SG4 run on CaOBr, Cl_Br in a sheet, 1 in every 8 substituted (remark: doubtful: it includes the strain energy of another functional's geometry) finished: ΔE_sub = -0.41 eV
DFT (r2SCAN) run on AlZr6Mg [No. 123], Mn_Mg, 1 in every 4 substituted finished: ΔE_sub = 0.02 eV
DFT (PBEsol) run on IrIn6 [P4/mmm], Ag substituting for Ir, 1 in 4 (remark: doubtful) finished: ΔE_sub = 0.45 eV
MACE-MPA-0 (machine-learned potential) run on NiCo2Ru [No. 25], Al_Co (next to 6 Co, 2 Ni and 4 Ru), 1 in every 16 substituted finished: ΔE_sub = -1.09 eV
hybrid DFT (HSE06) run on beta-HgS, Sb_S, 1 in every 16 substituted finished: ΔE_sub = 1.86 eV
DFT (r2SCAN) run on Rb3OI [No. 221], Cl_I, 1 in every 7 substituted finished: ΔE_sub = -0.39 eV
hybrid DFT (HSE06) run on ScAcO3 [No. 74], Zr_Ac, 1 in every 8 substituted (remark: doubtful: it includes the strain energy of another functional's geometry) finished: ΔE_sub = 3.19 eV
DFT (r2SCAN) run on CsMg2Zn2As3 [Pmmm], Au substituting for Zn, 1 in 8 finished: ΔE_sub = 0.79 eV
PET-MAD-S 1.6 (machine-learned potential) run on Ga2Nb3C [No. 213], vanadium substitutional on Nb, 1 in every 12 substituted finished: ΔE_sub = 0.25 eV
DFT (r2SCAN) run on CoFeCuGe2 [No. 13], Au_Cu, 1 in every 6 substituted finished: ΔE_sub = 0.68 eV
DFT (r2SCAN) run on Ga2PdY3Mg3 [No. 157], La_Y, 1 in every 9 substituted finished: ΔE_sub = 0.31 eV
hybrid DFT (HSE06) run on NiPtTi2Ge2 [No. 115], Bi_Ge, 1 in every 8 substituted (remark: doubtful: it includes the strain energy of another functional's geometry) finished: ΔE_sub = 1.71 eV
DFT (r2SCAN) run on SnIr2LaGe [No. 129], In_Ge, 1 in every 8 substituted finished: ΔE_sub = 0.82 eV
PET-OMat-S (machine-learned potential) run on Zr4FeNi [I422], Co substituting for Fe, 1 in 4 finished: ΔE_sub = -0.35 eV
DFT (PBEsol) run on AlIrF6 [No. 148], Rh_Ir, 1 in every 4 substituted finished: ΔE_sub = -1.06 eV
DFT (PBEsol) run on Sn2Fe [No. 69], Ca_Sn (site 1 of 2), 1 in every 24 substituted finished: ΔE_sub = -0.18 eV